Computed values

Ba₃ZnIn₄ [Pmmn]
functional: r²SCAN
compression modulus: 29 GPa

Mg₂IrGa₃ [P6₃/mmc]
functional: r²SCAN
spectral reflectance R(λ) at 450 nm: 51 %
spectral reflectance R(λ) at 550 nm: 51 %
spectral reflectance R(λ) at 633 nm: 50 %
spectral reflectance R(λ) at 650 nm: 50 %